DFT results

Q: What does PET-MAD-S 1.6 (machine-learned potential) give for rutile hafnium(IV) oxide?
A: The elastic modulus C44 is 109.2 GPa.